Simulation summary

formula  symmetry  case  functional  result
ScSbSe$_{3}$  R3m  interstitial H atom  r2SCAN+rVV10, against HSE06's band edges  deepest defect transition level, from the nearer of the VBM and CBM 0.56 eV; donor CTL below the CB minimum 0.68 eV; acceptor energy level E$_{A}$ measured from the top of the valence band 0.56 eV; formation energy of interstitial H⁺ with the Fermi level at the valence band maximum 0.99 eV
MgGeP2  Pca21  Li on Mg's site  r2SCAN, against HSE06's band edges  deepest defect transition level, from the nearer of the VBM and CBM 0.22 eV; acceptor energy level E$_{A}$ measured from the top of the valence band 0.22 eV; classical barrier for nonradiative carrier capture 4.00 eV; acceptor-related emission peak energy 1.76 eV
rhombohedral Sb$_{2}$Te$_{3}$  R$\bar{3}$m  interstitial H atom  r2SCAN+rVV10, against HSE06's band edges  deepest defect transition level, from the nearer of the VBM and CBM 0.11 eV; donor CTL below the CB minimum 0.11 eV; acceptor energy level E$_{A}$ measured from the top of the valence band 0.32 eV; formation energy of interstitial H⁺ with the Fermi level at the valence band maximum 1.52 eV
ordered CdTe$_{0.8}$Se$_{0.2}$  P3m1  Sb-on-Te substitution  r2SCAN+rVV10, against HSE06's band edges  deepest defect transition level, from the nearer of the VBM and CBM 0.57 eV; acceptor energy level E$_{A}$ measured from the top of the valence band 0.60 eV; classical barrier for nonradiative carrier capture 0.23 eV; acceptor-related emission peak energy 0.40 eV